Relaxed structures from a DFT study of V on Al's site at the threading edge (a-type) dislocation in AlN (P63mc)

They can include metastable forms and reference structures, such as a clean host or a free molecule. Learned potentials proposed many of the starting structures, and made any amorphous part.

The defect in the dipole's cell (Al339N340V, charge +1, net moment 1 μB), relaxed in r2SCAN:
680
Lattice="26.4386 0 -0.0002 1.6211 26.9622 -0.0001 0 0 9.9566" pbc="T T T"
Al 21.06 19.169 0.003
Al 26.358 19.231 0.004
Al 23.78 21.844 0.034
N 23.69 18.881 1.615
N 9.007 9.056 1.819
N 22.262 16.274 1.849
N 18.876 0.228 1.903
N 22.147 0.171 1.903
N 25.429 0.225 1.903
N 2.315 0.378 1.9
N 15.571 0.387 1.901
N 5.651 0.557 1.901
N 8.956 0.649 1.902
N 12.253 0.571 1.901
N 20.541 2.84 1.896
N 23.777 2.83 1.896
N 0.601 2.905 1.897
N 17.292 2.932 1.898
N 3.915 3.062 1.899
N 13.994 3.098 1.899
N 7.281 3.276 1.901
N 10.638 3.301 1.902
N 18.991 5.543 1.893
N 22.173 5.487 1.891
N 25.36 5.508 1.891
N 2.141 5.613 1.896
N 15.783 5.671 1.898
N 5.431 5.819 1.903
N 12.498 5.885 1.906
N 8.991 6.24 1.93
N 20.664 8.206 1.882
N 23.728 8.178 1.881
N 26.786 8.249 1.881
N 17.626 8.323 1.883
N 3.353 8.421 1.878
N 14.646 8.508 1.879
N 6.238 8.707 1.856
N 11.785 8.784 1.854
N 22.213 10.89 1.873
N 25.201 10.914 1.872
N 19.24 10.998 1.876
N 1.717 11.075 1.874
N 16.306 11.192 1.878
N 4.619 11.335 1.871
N 13.403 11.417 1.87
N 7.507 11.606 1.856
N 10.502 11.634 1.855
N 23.704 13.578 1.861
N 20.764 13.657 1.867
N 26.634 13.718 1.867
N 17.857 13.881 1.878
N 3.091 13.988 1.876
N 14.94 14.087 1.876
N 6.013 14.22 1.87
N 9.006 14.312 1.868
N 12.005 14.264 1.87
N 25.14 16.321 1.854
N 1.558 16.644 1.877
N 19.406 16.561 1.877
N 16.485 16.765 1.88
N 4.494 16.861 1.877
N 13.526 16.921 1.878
N 7.492 16.978 1.876
N 10.518 16.996 1.876
N 21.051 19.235 1.887
N 26.358 19.287 1.886
N 18.138 19.426 1.88
N 2.865 19.488 1.881
N 5.905 19.617 1.884
N 15.134 19.568 1.884
N 8.988 19.674 1.883
N 12.074 19.656 1.884
N 23.767 21.762 1.945
N 20.275 21.947 1.902
N 27.246 21.988 1.903
N 16.975 22.138 1.899
N 4.114 22.175 1.899
N 7.35 22.289 1.894
N 10.554 22.321 1.892
N 13.752 22.269 1.894
N 22.104 24.48 1.913
N 25.423 24.491 1.912
N 18.771 24.646 1.904
N 2.335 24.665 1.904
N 5.659 24.841 1.899
N 15.463 24.831 1.9
N 8.94 24.946 1.898
N 12.195 24.943 1.898
Al 22.284 18.005 2.442
Al 25.124 18.058 2.445
Al 18.899 2.039 2.477
Al 22.156 1.982 2.477
Al 25.42 2.033 2.477
Al 2.286 2.178 2.477
Al 15.611 2.192 2.477
Al 5.627 2.363 2.477
Al 12.285 2.382 2.476
Al 8.962 2.467 2.476
Al 20.569 4.64 2.477
Al 23.77 4.629 2.477
Al 0.552 4.702 2.478
Al 17.359 4.732 2.478
Al 3.822 4.853 2.48
Al 14.1 4.894 2.479
Al 7.169 5.063 2.504
Al 10.736 5.102 2.495
Al 19.106 7.34 2.479
Al 22.188 7.282 2.478
Al 25.281 7.303 2.479
Al 1.916 7.405 2.481
Al 16.06 7.466 2.481
Al 4.924 7.588 2.483
Al 13.083 7.652 2.482
Al 7.769 7.899 2.486
Al 10.281 7.952 2.493
Al 20.696 9.995 2.477
Al 23.715 9.964 2.477
Al 26.727 10.038 2.477
Al 17.712 10.119 2.478
Al 3.253 10.216 2.476
Al 14.773 10.309 2.476
Al 6.155 10.488 2.471
Al 11.879 10.556 2.472
Al 9.013 10.756 2.47
Al 22.213 12.662 2.474
Al 25.206 12.687 2.474
Al 19.249 12.783 2.476
Al 1.72 12.861 2.474
Al 16.331 12.991 2.475
Al 4.624 13.123 2.474
Al 13.417 13.204 2.474
Al 7.533 13.358 2.475
Al 10.495 13.384 2.475
Al 23.713 15.324 2.473
Al 20.755 15.421 2.473
Al 26.66 15.485 2.472
Al 17.874 15.677 2.477
Al 3.099 15.779 2.476
Al 14.955 15.879 2.476
Al 6.027 15.994 2.477
Al 12.002 16.038 2.476
Al 9.01 16.082 2.476
Al 1.477 18.433 2.484
Al 19.507 18.352 2.482
Al 4.428 18.645 2.478
Al 16.582 18.559 2.477
Al 13.577 18.706 2.476
Al 7.464 18.758 2.476
Al 10.526 18.777 2.476
Al 21.838 20.94 2.465
Al 25.668 21.006 2.468
Al 18.533 21.188 2.47
Al 2.541 21.252 2.473
Al 15.315 21.35 2.474
Al 5.772 21.397 2.475
Al 12.135 21.441 2.474
Al 8.962 21.458 2.475
Al 23.763 23.613 2.481
Al 20.389 23.748 2.476
Al 27.147 23.784 2.478
Al 17.067 23.931 2.476
Al 4.043 23.963 2.477
Al 7.324 24.08 2.476
Al 10.565 24.114 2.475
Al 13.801 24.062 2.476
Al 22.123 26.31 2.478
Al 25.416 26.318 2.478
Al 2.306 26.468 2.477
Al 18.81 26.454 2.477
Al 5.638 26.639 2.476
Al 15.496 26.634 2.476
Al 8.94 26.748 2.475
Al 12.21 26.747 2.475
N 7.736 7.818 4.341
N 10.31 7.85 4.343
N 9.016 10.726 4.328
N 23.716 15.316 4.345
N 22.297 17.987 4.299
N 25.099 18.06 4.306
N 22.156 1.999 4.387
N 18.899 2.057 4.388
N 25.421 2.055 4.387
N 2.288 2.205 4.388
N 15.611 2.213 4.389
N 5.632 2.391 4.392
N 12.283 2.405 4.392
N 8.963 2.49 4.392
N 23.769 4.642 4.38
N 0.549 4.719 4.381
N 17.364 4.744 4.383
N 20.571 4.651 4.381
N 3.818 4.875 4.386
N 14.107 4.91 4.387
N 7.193 5.102 4.393
N 10.729 5.128 4.394
N 19.113 7.337 4.371
N 22.189 7.284 4.371
N 25.277 7.305 4.37
N 1.902 7.4 4.369
N 16.078 7.454 4.37
N 4.894 7.567 4.362
N 13.118 7.622 4.363
N 20.694 9.987 4.365
N 23.716 9.96 4.364
N 26.731 10.029 4.364
N 17.708 10.103 4.367
N 3.259 10.199 4.364
N 14.771 10.286 4.366
N 6.161 10.461 4.354
N 11.877 10.525 4.353
N 22.211 12.654 4.358
N 25.214 12.679 4.358
N 1.735 12.846 4.362
N 19.238 12.766 4.362
N 16.32 12.97 4.366
N 4.639 13.103 4.362
N 13.407 13.182 4.362
N 7.543 13.338 4.352
N 10.491 13.365 4.352
N 20.747 15.405 4.351
N 26.668 15.476 4.352
N 17.867 15.655 4.366
N 3.108 15.761 4.365
N 14.949 15.861 4.368
N 6.034 15.981 4.363
N 11.997 16.025 4.363
N 9.011 16.072 4.362
N 19.518 18.323 4.363
N 1.462 18.414 4.368
N 16.592 18.546 4.374
N 4.419 18.638 4.373
N 13.58 18.7 4.373
N 7.46 18.757 4.372
N 10.526 18.776 4.372
N 21.915 20.905 4.417
N 25.616 20.993 4.412
N 18.569 21.191 4.4
N 2.513 21.261 4.397
N 5.76 21.409 4.386
N 12.14 21.45 4.382
N 15.331 21.356 4.388
N 8.959 21.469 4.382
N 23.767 23.633 4.402
N 20.399 23.755 4.397
N 27.141 23.8 4.397
N 17.073 23.948 4.392
N 4.038 23.986 4.391
N 7.323 24.101 4.387
N 10.566 24.131 4.385
N 13.803 24.079 4.387
N 22.122 26.326 4.395
N 25.418 26.338 4.394
N 2.307 26.494 4.391
N 18.811 26.474 4.392
N 5.641 26.667 4.39
N 15.495 26.656 4.39
N 8.942 26.772 4.389
N 12.21 26.769 4.389
Al 5.423 5.829 4.941
Al 12.515 5.891 4.937
Al 9.002 6.298 4.862
Al 9.011 8.996 4.94
Al 22.148 0.201 4.968
Al 18.871 0.259 4.966
Al 25.436 0.261 4.966
Al 2.323 0.414 4.966
Al 15.566 0.417 4.965
Al 5.656 0.587 4.963
Al 12.25 0.596 4.963
Al 8.957 0.672 4.962
Al 0.604 2.933 4.963
Al 20.541 2.861 4.964
Al 23.779 2.854 4.964
Al 17.29 2.955 4.963
Al 3.917 3.092 4.96
Al 13.993 3.122 4.96
Al 7.283 3.308 4.954
Al 10.638 3.325 4.954
Al 22.173 5.498 4.962
Al 25.358 5.522 4.961
Al 2.134 5.626 4.957
Al 18.995 5.552 4.961
Al 15.794 5.679 4.956
Al 20.664 8.202 4.964
Al 23.728 8.176 4.964
Al 26.785 8.244 4.964
Al 17.629 8.312 4.964
Al 3.35 8.407 4.964
Al 14.653 8.488 4.964
Al 6.243 8.674 4.954
Al 11.781 8.743 4.954
Al 22.211 10.877 4.965
Al 25.208 10.901 4.965
Al 19.231 10.979 4.965
Al 1.73 11.056 4.965
Al 16.295 11.168 4.964
Al 4.636 11.309 4.961
Al 13.392 11.39 4.962
Al 7.524 11.575 4.959
Al 10.494 11.603 4.96
Al 20.751 13.633 4.966
Al 23.707 13.557 4.966
Al 26.651 13.696 4.966
Al 17.84 13.852 4.964
Al 3.114 13.961 4.964
Al 14.924 14.061 4.965
Al 6.032 14.196 4.964
Al 11.993 14.243 4.964
Al 9.01 14.295 4.962
Al 22.252 16.243 4.958
Al 25.15 16.296 4.957
Al 19.39 16.525 4.967
Al 1.578 16.613 4.968
Al 16.474 16.742 4.969
Al 4.508 16.841 4.969
Al 13.518 16.905 4.968
Al 7.498 16.966 4.967
Al 10.516 16.986 4.967
Al 21.055 19.18 4.962
Al 26.347 19.253 4.965
Al 18.15 19.403 4.978
Al 2.856 19.475 4.978
Al 5.903 19.614 4.972
Al 15.138 19.559 4.972
Al 8.988 19.674 4.969
Al 12.075 19.654 4.969
Al 23.793 21.833 4.995
Al 20.278 21.968 4.995
Al 27.252 22.018 4.99
Al 4.116 22.197 4.974
Al 16.977 22.154 4.974
Al 7.351 22.306 4.969
Al 10.555 22.334 4.967
Al 13.753 22.282 4.969
Al 22.1 24.518 4.973
Al 25.434 24.534 4.973
Al 2.345 24.702 4.971
Al 18.764 24.676 4.971
Al 5.665 24.87 4.968
Al 15.459 24.855 4.968
Al 8.943 24.968 4.966
Al 12.193 24.964 4.966
Al 23.672 18.824 5.078
N 6.238 8.707 6.835
N 11.785 8.784 6.832
N 9.007 9.056 6.798
N 4.619 11.334 6.849
N 13.403 11.417 6.848
N 7.507 11.605 6.835
N 10.502 11.634 6.834
N 23.704 13.582 6.84
N 20.763 13.659 6.847
N 26.633 13.723 6.847
N 6.013 14.219 6.849
N 9.006 14.312 6.846
N 12.005 14.264 6.848
N 22.258 16.283 6.824
N 25.138 16.337 6.824
N 21.02 19.21 6.837
N 26.375 19.276 6.842
N 18.876 0.23 6.881
N 22.148 0.173 6.881
N 25.43 0.228 6.881
N 2.315 0.378 6.879
N 15.573 0.386 6.88
N 5.651 0.557 6.879
N 8.956 0.649 6.88
N 12.254 0.57 6.88
N 20.541 2.84 6.875
N 23.777 2.831 6.874
N 0.601 2.906 6.876
N 17.291 2.932 6.876
N 3.914 3.062 6.877
N 13.995 3.097 6.878
N 7.281 3.275 6.879
N 10.638 3.301 6.881
N 18.991 5.543 6.871
N 22.173 5.487 6.869
N 25.36 5.509 6.87
N 2.141 5.613 6.874
N 15.783 5.671 6.876
N 5.431 5.819 6.882
N 12.499 5.885 6.884
N 8.991 6.24 6.908
N 20.664 8.207 6.86
N 23.728 8.179 6.859
N 26.786 8.25 6.859
N 17.626 8.323 6.861
N 3.353 8.422 6.857
N 14.646 8.508 6.857
N 22.214 10.892 6.851
N 25.201 10.916 6.85
N 19.24 10.998 6.854
N 1.717 11.077 6.853
N 16.305 11.191 6.856
N 17.855 13.878 6.856
N 3.092 13.987 6.853
N 14.939 14.086 6.854
N 1.562 16.639 6.856
N 19.399 16.553 6.855
N 16.482 16.764 6.858
N 4.496 16.86 6.856
N 13.525 16.921 6.856
N 7.492 16.978 6.854
N 10.517 16.996 6.854
N 23.671 19.021 6.856
N 18.128 19.422 6.863
N 2.87 19.487 6.862
N 5.906 19.616 6.862
N 15.131 19.567 6.862
N 8.988 19.674 6.862
N 12.073 19.656 6.862
N 23.782 21.801 6.895
N 20.302 21.929 6.9
N 27.233 21.981 6.898
N 16.981 22.136 6.879
N 4.111 22.174 6.878
N 7.349 22.289 6.872
N 10.554 22.321 6.871
N 13.753 22.268 6.873
N 22.106 24.487 6.89
N 25.425 24.5 6.89
N 18.776 24.641 6.885
N 2.333 24.664 6.884
N 5.658 24.84 6.878
N 15.465 24.83 6.879
N 8.94 24.946 6.876
N 12.195 24.943 6.877
Al 6.155 10.488 7.45
Al 9.013 10.755 7.448
Al 23.713 15.335 7.444
Al 22.286 18.022 7.435
Al 25.105 18.086 7.43
Al 21.936 20.863 7.39
Al 25.615 20.967 7.412
Al 2.533 21.249 7.449
Al 18.549 21.182 7.444
Al 18.898 2.04 7.455
Al 22.156 1.984 7.455
Al 25.42 2.034 7.455
Al 2.286 2.177 7.455
Al 15.611 2.191 7.455
Al 5.627 2.362 7.456
Al 12.286 2.382 7.455
Al 8.962 2.467 7.455
Al 20.569 4.641 7.455
Al 23.77 4.63 7.455
Al 0.552 4.702 7.456
Al 17.359 4.732 7.456
Al 3.822 4.853 7.458
Al 14.101 4.893 7.458
Al 7.169 5.063 7.483
Al 10.736 5.102 7.473
Al 19.107 7.34 7.458
Al 22.188 7.282 7.456
Al 25.281 7.303 7.457
Al 1.916 7.405 7.459
Al 16.06 7.466 7.46
Al 4.924 7.588 7.461
Al 13.083 7.651 7.461
Al 7.769 7.899 7.464
Al 10.28 7.952 7.471
Al 20.697 9.996 7.456
Al 23.715 9.966 7.455
Al 26.727 10.039 7.455
Al 17.712 10.119 7.457
Al 3.253 10.216 7.454
Al 14.773 10.308 7.454
Al 11.879 10.556 7.451
Al 22.214 12.665 7.452
Al 25.206 12.69 7.451
Al 19.248 12.783 7.454
Al 1.719 12.863 7.453
Al 16.33 12.99 7.454
Al 4.625 13.122 7.452
Al 13.417 13.203 7.452
Al 7.533 13.357 7.454
Al 10.495 13.384 7.454
Al 20.757 15.425 7.452
Al 26.653 15.494 7.451
Al 17.871 15.673 7.455
Al 3.1 15.777 7.454
Al 14.953 15.878 7.454
Al 6.027 15.993 7.455
Al 12.002 16.038 7.455
Al 9.01 16.082 7.455
Al 19.503 18.345 7.45
Al 1.475 18.43 7.45
Al 4.43 18.643 7.457
Al 16.578 18.557 7.456
Al 13.575 18.706 7.455
Al 7.464 18.758 7.455
Al 10.526 18.777 7.454
Al 15.318 21.349 7.451
Al 5.77 21.396 7.452
Al 12.136 21.441 7.452
Al 8.962 21.458 7.453
Al 23.766 23.621 7.45
Al 20.402 23.734 7.453
Al 27.14 23.778 7.455
Al 17.071 23.928 7.454
Al 4.041 23.962 7.455
Al 7.323 24.08 7.454
Al 10.565 24.114 7.454
Al 13.802 24.061 7.454
Al 22.122 26.312 7.455
Al 25.417 26.322 7.455
Al 2.304 26.467 7.455
Al 18.813 26.451 7.455
Al 5.638 26.638 7.454
Al 15.497 26.632 7.454
Al 8.94 26.748 7.454
Al 12.21 26.747 7.453
N 19.113 7.336 9.349
N 22.189 7.283 9.349
N 25.277 7.304 9.349
N 1.902 7.4 9.347
N 16.078 7.454 9.348
N 4.894 7.566 9.34
N 13.118 7.622 9.341
N 7.736 7.817 9.32
N 10.31 7.85 9.321
N 20.694 9.987 9.343
N 23.716 9.959 9.342
N 26.732 10.028 9.342
N 17.708 10.104 9.345
N 3.259 10.199 9.342
N 14.771 10.286 9.344
N 6.161 10.461 9.332
N 11.877 10.525 9.331
N 9.017 10.726 9.306
N 22.211 12.652 9.336
N 25.215 12.675 9.335
N 1.735 12.845 9.34
N 19.239 12.768 9.34
N 16.32 12.97 9.345
N 4.639 13.103 9.34
N 13.407 13.182 9.34
N 7.543 13.338 9.33
N 10.491 13.365 9.33
N 23.717 15.306 9.318
N 20.758 15.41 9.332
N 26.661 15.475 9.334
N 17.87 15.654 9.345
N 3.107 15.759 9.344
N 14.95 15.861 9.346
N 6.034 15.981 9.342
N 11.998 16.025 9.342
N 9.011 16.072 9.34
N 22.319 17.982 9.308
N 25.099 18.036 9.302
N 19.531 18.32 9.344
N 1.46 18.408 9.345
N 22.156 1.999 9.366
N 18.898 2.056 9.366
N 25.421 2.054 9.365
N 2.287 2.204 9.366
N 15.611 2.213 9.367
N 5.632 2.391 9.37
N 12.283 2.405 9.371
N 8.963 2.49 9.371
N 23.769 4.642 9.359
N 0.549 4.718 9.36
N 17.364 4.744 9.361
N 20.571 4.651 9.359
N 3.818 4.875 9.364
N 14.108 4.91 9.366
N 7.193 5.102 9.371
N 10.729 5.128 9.373
N 16.596 18.544 9.353
N 4.419 18.636 9.352
N 13.582 18.7 9.352
N 7.46 18.757 9.351
N 10.526 18.776 9.35
N 21.969 20.848 9.385
N 25.56 20.933 9.389
N 18.572 21.186 9.375
N 2.51 21.256 9.374
N 5.759 21.407 9.364
N 12.141 21.449 9.36
N 15.332 21.355 9.365
N 8.959 21.469 9.36
N 23.766 23.631 9.386
N 20.406 23.747 9.375
N 27.133 23.791 9.375
N 17.075 23.946 9.37
N 4.036 23.984 9.369
N 7.322 24.1 9.365
N 10.566 24.131 9.364
N 13.804 24.078 9.366
N 22.122 26.326 9.374
N 25.418 26.337 9.373
N 2.305 26.491 9.369
N 18.813 26.472 9.37
N 5.64 26.666 9.368
N 15.496 26.656 9.369
N 8.942 26.772 9.367
N 12.21 26.769 9.367
Al 9.002 6.298 9.84
Al 22.148 0.201 9.945
Al 18.871 0.259 9.945
Al 25.436 0.26 9.945
Al 2.322 0.413 9.944
Al 15.566 0.416 9.943
Al 5.656 0.587 9.942
Al 12.25 0.596 9.941
Al 8.957 0.672 9.94
Al 0.604 2.933 9.941
Al 20.541 2.861 9.942
Al 23.779 2.854 9.942
Al 17.29 2.955 9.941
Al 3.917 3.091 9.939
Al 13.994 3.122 9.938
Al 7.283 3.307 9.932
Al 10.638 3.325 9.932
Al 22.173 5.498 9.94
Al 25.358 5.521 9.939
Al 2.134 5.626 9.935
Al 18.995 5.552 9.939
Al 15.794 5.679 9.934
Al 5.423 5.829 9.919
Al 12.515 5.891 9.916
Al 20.664 8.201 9.942
Al 23.728 8.176 9.942
Al 26.785 8.243 9.942
Al 17.629 8.312 9.942
Al 3.35 8.407 9.942
Al 14.653 8.488 9.942
Al 6.243 8.674 9.932
Al 11.781 8.743 9.933
Al 9.011 8.996 9.918
Al 22.211 10.876 9.943
Al 25.208 10.899 9.943
Al 19.232 10.98 9.943
Al 1.73 11.056 9.942
Al 16.295 11.168 9.942
Al 4.636 11.309 9.94
Al 13.392 11.39 9.941
Al 7.524 11.575 9.937
Al 10.494 11.603 9.938
Al 20.754 13.635 9.943
Al 23.708 13.551 9.942
Al 26.65 13.695 9.942
Al 17.841 13.852 9.943
Al 3.114 13.96 9.942
Al 14.925 14.061 9.943
Al 6.032 14.196 9.942
Al 11.994 14.243 9.943
Al 9.01 14.295 9.941
Al 22.273 16.243 9.943
Al 25.134 16.291 9.943
Al 19.396 16.521 9.945
Al 1.575 16.606 9.945
Al 16.476 16.74 9.947
Al 4.507 16.84 9.947
Al 13.519 16.904 9.947
Al 7.498 16.966 9.945
Al 10.516 16.986 9.945
V 23.69 19.14 9.88
Al 5.902 19.614 9.95
Al 8.988 19.674 9.947
Al 12.076 19.654 9.948
Al 20.275 21.958 9.946
Al 16.977 22.153 9.949
Al 7.351 22.305 9.947
Al 10.555 22.334 9.946
Al 13.753 22.281 9.947
Al 2.343 24.698 9.948
Al 18.765 24.673 9.947
Al 5.665 24.869 9.946
Al 15.459 24.855 9.946
Al 8.942 24.968 9.944
Al 12.194 24.963 9.944
Al 18.154 19.401 9.952
Al 2.857 19.471 9.953
Al 15.14 19.558 9.95
Al 27.252 22.007 9.953
Al 4.115 22.195 9.95
Al 22.099 24.519 9.951
Al 25.432 24.534 9.952
